Simulation summary

Crystal & Symmetry & System & Functional & Remark & E_vac − E_CBM [eV] \\
\hline
GaAl4PSb4 & No. 44 & (100) slab, slab thickness = 4.3 Å & WC & - & 3.57 \\
WMoSSe3 & No. 26 & isolated sheet, 2 ML & HSE12+SOC & doubtful & 4.03 \\
KAgSe & No. 129 & (100) slab, slab thickness = 4.4 Å & PBEsol+D3(BJ) & - & 1.58 \\
CsLiTeCl6 & No. 149 & (11-20) slab, slab thickness = 6.6 Å & HSE03 & - & 4.70 \\
Sn4SSe7 & No. 8 & isolated sheet, 2 ML & PBEsol & doubtful & 5.28 \\
InAlN2 & No. 33 & (010) slab, slab thickness = 13.3 Å & AM05 & - & 3.91 \\
MgBe2N2 & No. 164 & (10-11) slab, slab thickness = 11.4 Å & PBEsol & - & 1.23 \\
InGa2As2Sb & No. 119 & (100) slab, slab thickness = 4.2 Å & r²SCAN & - & 3.98 \\